First-principles data

- Si-I, defect pair of a substitutional Au atom and a Cr interstitial defect (Au_Si–Cr_i), charge -1, spin 2, about Cs symmetry, nucleus: Cr with 9 Si at 2.48 to 2.80 Å and 1 Au at 2.59 Å, part of the defect and with the most spin: r²SCAN on HSE06 geometries (remark: not checked against measurements; sensitive to the k-mesh; rough, as it's sensitive to the k-mesh; the sign means little, as η is near 1) chromium-53 nuclear quadrupole coupling constant (NQCC) -6.45 MHz